{"formula": "ScPt3", "case": "(111) film, about 9 Å thick, with La for the outermost Sc", "xc": "r²SCAN+rVV10", "vacuum work function [eV]": 3.13}
{"formula": "NbW2Mo", "sg": "Cmm2", "case": "(010) surface, 9.0 Å film", "xc": "revPBE", "vacuum work function [eV]": 4.49}